{"compound": "Zr4Cu3Au", "space_group": "Pmm2", "method": "r²SCAN", "Fermi-level density of states g(EF) in the presence of SOC [per eV per atom]": 0.91}
{"compound": "rhombohedral InAg2PtSc4", "space_group": "R-3m", "method": "r²SCAN", "Fermi-level density of states g(EF) in the presence of SOC [per eV per atom]": 0.69}
{"compound": "tetragonal Ta2YSi2", "space_group": "I4/mmm", "method": "r²SCAN", "Fermi-level density of states g(EF) in the presence of SOC [per eV per atom]": 0.33, "atomisation energy per atom including spin-orbit effects [eV/atom]": 6.37}
{"compound": "tetragonal Pt6CrY", "space_group": "P4/mmm", "method": "r²SCAN", "Fermi-level density of states g(EF) in the presence of SOC [per eV per atom]": 1.16, "atomisation energy per atom including spin-orbit effects [eV/atom]": 5.43}